binary-encounter-Bethe (BEB) theory on Hartree-Fock orbitals with an ωB97M-V threshold gives gaseous ZnCl2(NCMe) (name: (acetonitrile)dichlorozinc) (remark: not checked against measurements) a total electron-impact ionization cross section at 100 eV of 14.6 Å², a total electron-impact ionization cross section at 200 eV of 11.8 Å², a total electron-impact ionization cross section at 500 eV of 7.21 Å² and a total electron-impact ionization cross section at 1000 eV of 4.48 Å². r²SCAN+rVV10 predicts that a free-standing ZrO₂ slab (parent phase: polar orthorhombic Pca21, orientation: (011), cation layers: 8) (polar axis c, with 1 HF taken up on each face per 38 Å² cell) (remark: not checked against measurements; it may have no barrier to the lower form; only metastable) has a polar displacement in the film's middle as a share of the bulk's (along the bulk's direction) of 62 %, a polar displacement of the cations relative to the anions in the film's middle (in-plane magnitude) of 0.189 Å and a polar displacement of the cations relative to the anions in the film's middle (toward the positive face) of 0.066 Å. CCSD(T)//PBE0-D3(BJ) gives the gas-phase reaction SnMe2Cl2 → SnMe2Cl + Cl a bond dissociation enthalpy at 298 K of 391.8 kJ/mol. r2SCAN predicts that Si(Hf)-Cuᵢ in monoclinic hafnium(IV) oxide (charge +1, C1 symmetry, local vibrational mode: the only one, mainly a stretch of O-Si) (remark: the structure may be metastable in r2SCAN; may lie within the host's longitudinal optical band) has a share of the mode's kinetic energy (on an O 1.67 Å from the defect's Si) of 0.60 and a share of the mode's kinetic energy (on the defect's Si) of 0.27.